HSE06 predicts that rhombohedral YLuScAlO6 (R3) (remark: doubtful: it includes the strain energy of another functional's geometry) has an energy relative to the composition-weighted average of YLuSc2O6 and YLuAl2O6 in their R3 forms of -5.925 meV/atom.